{"formula": "CaMg2La", "sg": "Fm-3m", "xc": "OFR2", "density of electronic states g(E) within roughly 0.2 eV on either side of the Fermi level [states/eV per atom]": 0.913, "average Fermi velocity [10⁵ m/s]": 3.583}
{"formula": "MnScAsO", "sg": "P4/nmm, No. 129", "case": "+0.5% isotropic strain within the (001) plane", "xc": "HSE", "density of electronic states g(E) within roughly 0.2 eV on either side of the Fermi level [states/eV per atom]": 0.144, "spin polarization ratio near the Fermi energy [%]": 15.89, "largest single-site spin moment (m_max) [μB]": 4.395, "strain-induced change in total energy [meV atom⁻¹]": 0.413, "avg. in-plane stress (+ = tension) [GPa]": 0.863}
{"formula": "NaIrF6", "sg": "R-3m", "xc": "GGA-PBEsol", "density of electronic states g(E) within roughly 0.2 eV on either side of the Fermi level [states/eV per atom]": 0.837, "spin polarization ratio near the Fermi energy [%]": -99.99, "largest single-site spin moment (m_max) [μB]": 0.984}
{"formula": "Fe3Ir3CrV", "sg": "P-6m2, No. 187", "xc": "LAK", "remark": "doubtful: the cells may be in different spin or electronic states, so their differences needn't come from the stated change", "density of electronic states g(E) within roughly 0.2 eV on either side of the Fermi level [states/eV per atom]": 0.923, "spin polarization ratio near the Fermi energy [%]": -45.86, "largest single-site spin moment (m_max) [μB]": 3.054}
{"formula": "TaSiSb", "sg": "P4/nmm", "xc": "HSEsol", "density of electronic states g(E) within roughly 0.2 eV on either side of the Fermi level [states/eV per atom]": 0.158}
{"formula": "AlMo4C2As", "sg": "P-6m2, No. 187", "xc": "MS2", "density of electronic states g(E) within roughly 0.2 eV on either side of the Fermi level [states/eV per atom]": 0.660}
{"formula": "ordered ZnSe0.25Te0.75", "sg": "P4/mmm, No. 123", "xc": "TASK", "density of electronic states g(E) within roughly 0.2 eV on either side of the Fermi level [states/eV per atom]": 0.276}
{"formula": "NbVB8", "sg": "C2/m", "case": "at 3 GPa", "xc": "HISS", "density of electronic states g(E) within roughly 0.2 eV on either side of the Fermi level [states/eV per atom]": 0.247}
{"formula": "CuPt3", "sg": "I4/mmm, No. 139", "xc": "TM", "density of electronic states g(E) within roughly 0.2 eV on either side of the Fermi level [states/eV per atom]": 1.249, "average Fermi velocity [10⁵ m/s]": 2.593}
{"formula": "Cr6O", "sg": "P-31m, No. 162", "xc": "r²SCAN", "density of electronic states g(E) within roughly 0.2 eV on either side of the Fermi level [states/eV per atom]": 0.970}
{"formula": "beta-W-type InNb3", "xc": "optB88-vdW", "density of electronic states g(E) within roughly 0.2 eV on either side of the Fermi level [states/eV per atom]": 1.593}
{"formula": "Ni5Re", "sg": "P-62m, No. 189", "xc": "DFT-LDA", "density of electronic states g(E) within roughly 0.2 eV on either side of the Fermi level [states/eV per atom]": 1.303}